Task: estimate the PBEsol with the coupling to phonons result for NiAs-type ScTe [P63/mmc].
Answer: Sommerfeld coefficient 5.17 mJ/(mol K²)

Task: estimate the r²SCAN result for Mo2O5 [Cmmm].
Answer: mass density 4.94 g/cm³, cohesive energy 5.71 eV per atom and DOS at the Fermi level 0.166 per eV per atom

Task: estimate the r²SCAN result for sulvanite-type Cu3TaSe4.
Answer: mass density 6.27 g/cm³, E_compound − E_competing phases -90 meV per atom and cohesive energy 4.32 eV per atom

Task: estimate the r2SCAN, from the optical spectrum result for AgCu2S2 [P-42_1m, no. 113].
Answer: Drude plasma frequency 2.07 eV

Task: estimate the r2SCAN+rVV10, from the Fermi surface result for Y6Ru2N3 [P4/mmm, no. 123].
Answer: mean plasma energy ħω_p 3.69 eV

Q: What does r²SCAN give for Au4Zn3Al5 [P-42m]?
A: The width of the hyperbolic energy window is 0.00 eV, the C*_ab is 37, the L* is 91, the colour coordinate a* is -7, the b* value is 36 and the minimum principal-axis plasma energy ħω_p,min is 7.13 eV.

Task: estimate the r²SCAN result for Rb2UTiO6 [Amm2, no. 38].
Answer: calculated band gap 1.41 eV

Task: estimate the r2SCAN+rVV10 result for K3SbTe3 [P2_13, no. 198].
Answer: E_f -0.93 eV per atom

Task: estimate the r2SCAN+rVV10 result for RbSn2Sb2 [R-3m].
Answer: mass density 5.46 g/cm³, E_compound − E_competing phases 34 meV per atom, cohesive energy 2.93 eV per atom and DOS at the Fermi level 0.44 per eV per atom

Q: What does r2SCAN, for the best-conducting or the mean polarisation give for Lu2Cd3Sn3 [Fmmm, no. 69] (wavelength: 633, thickness: 10)?
A: The lowest plasmon energy for the most conductive or the average polarisation is 13.21 eV.

Q: What does DD-RSH-CAM with spin-orbit coupling give for CaGaSnN3 [R3m, no. 160]?
A: The calculated band gap is 2.93 eV.

Q: What does r2SCAN, of the electrons alone give for LiScBr4 [P2/c, no. 13]?
A: The index of refraction is 1.932 and the linear birefringence is 0.079.